DFT results

With optB88-vdW, we obtain for Au8Sn2SiGeSb4 (C2/m) (remark: doubtful: it includes the strain energy of another functional's geometry) an enthalpy of mixing ΔH_mix from the Imma end members Au4SnGeSb2 and Au4SnSiSb2 of -0.012 meV atom⁻¹.